Calculated properties

DFT-PBEsol predicts that the (110) surface plane of Ca2BiAs in P4/mmm (12.5 Å film) has a surface energy per unit area of 0.55 J/m2. TASK gives a neutral Zn interstitial in PdNiZn5 in P4/mmm (28-atom cell) a mean density of states in a window of roughly ±0.4 eV centred on EF of 0.300 states/eV per atom.